DFT results

According to one-shot HSE06 on r2SCAN+rVV10 orbitals and geometries, a vacuum-separated Hf₀.₅Zr₀.₅O₂ (1̄11) slab containing 5 cation layers and constructed from the monoclinic structure (space group P21/c) (Hf and Zr in alternate planes, at -1.5% biaxial strain, bare) (remark: not checked against measurements; the k-mesh can miss a band edge) has an IE (higher-E_vac face) of 7.71 eV, an ionisation energy I measured to the lower of the slab's two vacuum levels of 7.68 eV, an EA (higher-vacuum-level surface) of 2.51 eV, an electron affinity of the surface with the lower vacuum level of 2.47 eV and a computed band gap (counting any surface states) of 5.20 eV.
At the HSE06 on r2SCAN+rVV10 geometries level, a vacuum-separated HfO₂ (100) slab containing 6 cation layers and constructed from the monoclinic structure (space group P21/c) (at +3% biaxial strain, bare) (remark: this method missed its lab check; the k-mesh can miss a band edge) shows an ionisation potential from the bulk valence band maximum averaged over the two faces of 8.67 eV.
At the one-shot HSE06 on r2SCAN+rVV10 orbitals and geometries level, a free-standing ZrO₂ slab (parent phase: tetragonal P42/nmc, orientation: (110), cation layers: 4) (indexed on a 3.6 × 3.6 × 5.2 Å cell, bare, held to its symmetry) (remark: this method missed its lab check; keeps its phase only while its symmetry is held; the k-mesh can miss a band edge) shows an ionisation potential from the bulk valence band maximum averaged over the two faces of 8.89 eV.
According to r2SCAN+rVV10, a freestanding anatase (I41/amd) TiO₂ (101) slab with 4 cation layers (2×1 cell, with 2 HF taken up on each face per 39 Å² cell) (remark: not checked against measurements; sensitive to the arrangement of H; the k-mesh can miss a band edge) has an E_vac − E_VBM averaged over both surfaces of 7.90 eV, an electron affinity E_vac − E_C (avg. of both sides) of 5.04 eV and a computed band gap (counting any surface states) of 2.87 eV.